Within HSE06 ΔSCF on r²SCAN geometries, a Zn atom (neighbours O at 1.92, 1.97 and 2.14 Å; H at 1.61 Å; nearest metal Ga at 2.97 Å; 1.61 Å from the defect) at an O vacancy holding one H (charge -1; as H on metal; the missing O was bonded to 1 In, 1 Ga and 1 Zn; nearest metals Ga at 1.5 Å, Zn at 1.9 Å, In at 2.0 Å, Zn at 3.4 Å and Zn at 3.7 Å) in a-In–Ga–Zn–O with cation ratio In:Ga:Zn = 2:1:2 (remark: not checked against measurements; a learned potential made the glass; it may ionize in a larger cell; metals trap two of the electrons, and in HSE06 such forms are almost never as stable as charge +1; without the cell's charged background, about 0.2 eV higher per unit of positive charge) is found to have a Zn 2p core-level binding energy shift relative to the Zn average in the defect-free film of 0.28 eV.
Within LAK ΔSCF on r²SCAN geometries, a Zn atom (with a share of the trapped electrons; neighbours O at 1.97, 2.04 and 2.13 Å; nearest metal In at 2.57 Å; 2.4 Å from the defect) at interstitial H (charge -1; as a hydroxyl; nearest metals Zn at 2.4 Å, Zn at 2.4 Å, Zn at 2.4 Å, Ga at 2.6 Å and In at 2.7 Å) in a-In–Ga–Zn–O with cation ratio In:Ga:Zn = 1:3:2 (remark: not checked against measurements; a learned potential made the glass; metals trap two of the electrons, and in HSE06 such forms are almost never as stable as charge +1; includes a lasting rearrangement of the glass; without the cell's charged background, about 0.2 eV higher per unit of positive charge) is found to have a Zn 2p core-level binding energy shift relative to the Zn average in the defect-free film of -0.50 eV.
A Zn atom (with a share of the trapped electrons; neighbours O at 1.97 and 2.03 Å; nearest metal Zn at 2.47 Å; 1.23 Å from the defect) at an O vacancy with one H 2.7 Å away (charge -1; as H on metal; the missing O was bonded to 1 In and 2 Zn; the metals nearest to the vacant site are Zn at 1.2 Å, Zn at 1.8 Å, In at 2.3 Å, Ga at 2.9 Å and Ga at 2.9 Å) in amorphous InGaZnO4 was studied in r²SCAN ΔSCF (remark: not checked against measurements; a learned potential made the glass; metals trap two of the electrons, and in HSE06 such forms are almost never as stable as charge +1; without the cell's charged background, about 0.2 eV higher per unit of positive charge), where its Zn 2p core-level binding energy shift relative to the Zn average in the defect-free film equals 0.46 eV.
A Zn atom (with a share of the trapped electrons; neighbours O at 1.93, 1.98 and 2.05 Å; nearest metal In at 2.63 Å; 2.48 Å from the defect) at interstitial H (charge -1; as a hydroxyl; nearest metals Zn at 2.5 Å, Zn at 2.5 Å, In at 2.6 Å, In at 2.9 Å and In at 3.1 Å) in amorphous In-Zn mixed oxide with a molar In-to-Zn ratio of 1:1 was studied in LAK ΔSCF on r²SCAN geometries (remark: not checked against measurements; a learned potential made the glass; it may ionize in a larger cell; metals trap two of the electrons, and in HSE06 such forms are almost never as stable as charge +1; includes a lasting rearrangement of the glass; without the cell's charged background, about 0.2 eV higher per unit of positive charge), where its Zn 2p core-level binding energy shift relative to the Zn average in the defect-free film equals -0.17 eV.
Within LAK ΔSCF on r²SCAN geometries, a Zn atom (with a share of the trapped electrons; neighbours O at 1.96, 1.99 and 2.02 Å; nearest metal Zn at 2.49 Å; 4.01 Å from the defect) at interstitial H (charge -1; as a hydroxyl; nearest metals Zn at 2.5 Å, Zn at 2.6 Å, Zn at 2.6 Å, In at 2.7 Å and In at 2.7 Å) in amorphous In-Zn mixed oxide with a molar In-to-Zn ratio of 1:2 (remark: not checked against measurements; a learned potential made the glass; it may ionize in a larger cell; metals trap two of the electrons, and in HSE06 such forms are almost never as stable as charge +1; includes a lasting rearrangement of the glass; without the cell's charged background, about 0.2 eV higher per unit of positive charge) is found to have a Zn 2p core-level binding energy shift relative to the Zn average in the defect-free film of -0.35 eV.
Within HSE06 ΔSCF on r²SCAN geometries, a Zn atom (neighbours O at 1.97, 2.01 and 2.01 Å; H at 1.65 Å; nearest metal Zn at 2.57 Å; 1.65 Å from the defect) at an O vacancy holding one H (charge +1; as H on metal; the missing O was bonded to 1 In and 2 Zn; nearest metals Zn at 1.7 Å, Zn at 1.7 Å, Zn at 2.8 Å, In at 3.0 Å and In at 3.3 Å) in amorphous In-Ga-Zn oxide (In:Ga:Zn = 1:1:4) (remark: not checked against measurements; a learned potential made the glass; includes a lasting rearrangement of the glass; without the cell's charged background, about 0.2 eV higher per unit of positive charge) is found to have a Zn 2p core-level binding energy shift relative to the Zn average in the defect-free film of 0.22 eV.
A Zn atom (with a share of the trapped electrons; neighbours O at 2.01, 2.05 and 2.09 Å; nearest metal In at 2.77 Å; 3.52 Å from the defect) at interstitial H (charge -1; as a hydroxyl; nearest metals Zn at 2.5 Å, In at 2.5 Å, Zn at 2.5 Å, Zn at 2.6 Å and In at 2.7 Å) in amorphous In-Ga-Zn oxide (In:Ga:Zn = 2:1:3) was studied in HSE06 ΔSCF on r²SCAN geometries (remark: not checked against measurements; a learned potential made the glass; it may ionize in a larger cell; metals trap two of the electrons, and in HSE06 such forms are almost never as stable as charge +1; without the cell's charged background, about 0.2 eV higher per unit of positive charge), where its Zn 2p core-level binding energy shift relative to the Zn average in the defect-free film equals -0.48 eV.
A Zn atom (neighbours O at 1.91, 1.94, 1.97 and 2.47 Å; nearest metal Ga at 2.80 Å; 2.73 Å from the defect) at an O vacancy (charge +2; the missing O was bonded to 2 Ga and 1 Zn; nearest metals Ga at 2.0 Å, Ga at 2.4 Å, Zn at 2.7 Å, Ga at 3.5 Å and Ga at 3.7 Å) in amorphous Ga-Zn mixed oxide with a molar Ga-to-Zn ratio of 1:1 was studied in r²SCAN ΔSCF (remark: not checked against measurements; a learned potential made the glass; without the cell's charged background, about 0.2 eV higher per unit of positive charge), where its Zn 2p core-level binding energy shift relative to the Zn average in the defect-free film equals 0.72 eV.
A Zn atom (neighbours O at 1.84, 1.93, 1.94 and 2.10 Å; nearest metal Ga at 2.89 Å; 2.39 Å from the defect) at an O vacancy (charge +2; the missing O was bonded to 1 In, 1 Ga and 1 Zn; nearest metals In at 2.1 Å, Ga at 2.1 Å, Zn at 2.4 Å, In at 3.2 Å and Ga at 3.3 Å) in a-In–Ga–Zn–O with cation ratio In:Ga:Zn = 3:1:1 was studied in HSE06 ΔSCF on r²SCAN geometries (remark: not checked against measurements; a learned potential made the glass; without the cell's charged background, about 0.2 eV higher per unit of positive charge), where its Zn 2p core-level binding energy shift relative to the Zn average in the defect-free film equals 0.13 eV.
Within HSE06 ΔSCF on r²SCAN geometries, a Zn atom (neighbours O at 1.85, 1.97, 1.99 and 2.07 Å; nearest metal Ga at 2.79 Å) in a-In–Ga–Zn–O with cation ratio In:Ga:Zn = 1:4:1 (non-defective cell, melt-quench realization 7) (remark: not checked against measurements; a learned potential made the glass) is found to have a Zn 2p core-level binding energy shift relative to the Zn average in the defect-free film of 0.21 eV.
Within r²SCAN ΔSCF, Sc on Zn's site in zinc-blende ZnS in F-43m (charge +1, atom: Zn with 4 S at 2.31 to 2.38 Å, 3.9 Å from the defect) (remark: such values missed their lab check, which had only other elements) is found to have an EB(Zn 2p) − EB(Zn 2p, perfect crystal) of 0.43 eV, an initial-state contribution to the Zn 2p core-level shift relative to the perfect crystal of 0.45 eV and a final-state contribution to the Zn 2p core-level shift relative to the perfect crystal of -0.02 eV.
A Zn atom (with a share of the trapped electrons; neighbours O at 1.90, 1.97 and 2.03 Å; nearest metal Ga at 2.46 Å; 1.51 Å from the defect) at an O vacancy (charge 0; the missing O was bonded to 2 Ga and 1 Zn; nearest metals Zn at 1.5 Å, Ga at 1.6 Å, Ga at 1.8 Å, Ga at 3.1 Å and Ga at 3.3 Å) in amorphous Ga-Zn mixed oxide with a molar Ga-to-Zn ratio of 2:1 was studied in LAK ΔSCF on r²SCAN geometries (remark: not checked against measurements; a learned potential made the glass), where its Zn 2p core-level binding energy shift relative to the Zn average in the defect-free film equals -0.01 eV.
Within HSE06 ΔSCF on r²SCAN geometries, a Zn atom (neighbours O at 1.88, 1.90 and 2.13 Å; H at 1.63 Å; nearest metal Zn at 2.78 Å; 1.63 Å from the defect) at an O vacancy holding one H (charge -1; as H on metal; the missing O was bonded to 1 In and 2 Zn; nearest metals Zn at 1.9 Å, Zn at 2.0 Å, In at 2.4 Å, In at 2.7 Å and Zn at 2.8 Å) in a-In–Ga–Zn–O with cation ratio In:Ga:Zn = 5:1:6 (remark: not checked against measurements; a learned potential made the glass; metals trap two of the electrons, and in HSE06 such forms are almost never as stable as charge +1; without the cell's charged background, about 0.2 eV higher per unit of positive charge) is found to have a Zn 2p core-level binding energy shift relative to the Zn average in the defect-free film of 0.34 eV.
A Zn atom (neighbours O at 1.91, 1.95, 1.99 and 2.03 Å; nearest metal Ga at 2.83 Å; 2.49 Å from the defect) at an O vacancy (charge +2; the missing O was bonded to 2 Ga and 1 Zn; nearest metals Ga at 2.0 Å, Ga at 2.1 Å, Zn at 2.5 Å, Ga at 3.6 Å and Zn at 3.7 Å) in amorphous Ga-Zn mixed oxide with a molar Ga-to-Zn ratio of 5:1 was studied in HSE06 ΔSCF on r²SCAN geometries (remark: not checked against measurements; a learned potential made the glass; without the cell's charged background, about 0.2 eV higher per unit of positive charge), where its Zn 2p core-level binding energy shift relative to the Zn average in the defect-free film equals 0.61 eV.
A Zn atom (neighbours O at 1.86 and 1.86 Å; H at 1.58 Å; nearest metal Zn at 2.99 Å; 1.58 Å from the defect) at an O vacancy holding one H (charge +1; as H on metal; the missing O was bonded to 1 Ga and 3 Zn; nearest metals Zn at 1.7 Å, Zn at 2.1 Å, Ga at 2.7 Å, Zn at 2.7 Å and Ga at 3.5 Å) in a-In–Ga–Zn–O with cation ratio In:Ga:Zn = 1:3:6 was studied in LAK ΔSCF on r²SCAN geometries (remark: not checked against measurements; a learned potential made the glass; without the cell's charged background, about 0.2 eV higher per unit of positive charge), where its Zn 2p core-level binding energy shift relative to the Zn average in the defect-free film equals 0.64 eV.
The nearest metal to an H on metal at an O vacancy holding one H (charge +1) in a-In–Ga–Zn–O with cation ratio In:Ga:Zn = 3:1:2 was studied in HSE06 ΔSCF on r²SCAN geometries (remark: not checked against measurements; a learned potential made the glass; without the cell's charged background, about 0.2 eV higher per unit of positive charge; some sites include a lasting rearrangement of the glass), where its average Zn 2p binding energy shift for 9 sites occupied by Zn, with respect to the Zn average in the defect-free film equals 0.30 eV, its lowest Zn 2p chemical shift from the mean zinc binding energy in the defect-free film (9 sites where the atom is zinc) equals -0.02 eV and its maximum ΔEB(Zn 2p) over 9 Zn-occupied sites, referenced to the mean for Zn in the defect-free film equals 0.54 eV.